Within HSE06 on r2SCAN geometries, an O atom (bonded to 3 Ga; 3.02 Å from the defect) at an O vacancy (charge 0; the missing O was bonded to 1 Ga and 2 Zn; nearest metals Ga at 1.5 Å, Zn at 1.7 Å, Zn at 1.9 Å, Ga at 2.7 Å and Ga at 2.7 Å) in a-InGaZnO<sub>4</sub> cooled at a rate of 270 × 10¹² K/s (remark: such values missed their lab check; a learned potential made the glass; includes a lasting rearrangement of the glass) is found to have an electric quadrupole coupling constant C_Q of the O-17 nucleus of -3.69 MHz.